Calculations on TaNbSe (P4mm, tetragonal) with rVV10 yield a ΔE_f of -0.44 eV atom⁻¹.

With PBEsol, we obtain for Ca4CdPb2 (R-3m, rhombohedral) a ΔE_f of -0.53 eV atom⁻¹.

With PBEsol, we obtain for IrAgS4 (P2/m, monoclinic) a ΔE_f of -0.26 eV atom⁻¹.

With SevenNet-l3i5 (machine-learned potential), we obtain for Ir3Ni3Cu (Cm, monoclinic) a ΔE_f of 0.03 eV atom⁻¹.

Calculations on RbBeP (P63/mmc, hexagonal) with r2SCAN yield a ΔE_f of -0.50 eV atom⁻¹.

Calculations on Sr3HfGeO7 (I4mm, tetragonal) with SCAN (remark: doubtful: it includes the strain energy of another functional's geometry) yield a ΔE_f of -3.12 eV atom⁻¹.

Calculations on Mg2WMoN4 (P-6m2, hexagonal) with PBEsol yield a ΔE_f of -1.05 eV atom⁻¹.

With HSE06, we obtain for Hf4ZrVN4 (Cm, monoclinic) a ΔE_f of -1.40 eV atom⁻¹.

Calculations on Cs2TcF6 (P-3m1) with LDA (remark: doubtful: it includes the strain energy of another functional's geometry) yield a ΔE_f of -2.80 eV atom⁻¹.

Calculations on GaAl4Sb5 (I-4m2, tetragonal) with r2SCAN yield a ΔE_f of -0.25 eV atom⁻¹.

With HSE06, we obtain for ZrCoGe2 (P4/nmm) (remark: doubtful: it includes the strain energy of another functional's geometry) a ΔE_f of -0.47 eV atom⁻¹.

Calculations on Ce2FeNiN (P4/mmm, tetragonal) with r2SCAN yield a ΔE_f of -0.46 eV atom⁻¹.